{"compound": "Si3N4 (silicon nitride)", "space_group": "P6_3/m", "system": "at a pressure of 20 GPa, P63 starting geometry", "method": "PBE", "enthalpy relative to the I-43d structure [meV/atom]": 2.12}